Calculated properties

compound; symmetry; case; functional; As–H separation in the most stable configuration found [Å]
nickel monosilicide; Pnma; interstitial H paired with As substituting for Si, MnP prototype, 96 atoms in the defect-free supercell; r²SCAN; 3.77